Within PET-OMat-S (machine-learned potential), Be2ZnHgSe4 (No. 82) is found to have a mean atomic volume of 21.6 A^3/atom.

Ta3In (No. 123) was studied in GGA-PBEsol, where its heat of formation equals 0.03 eV per atom.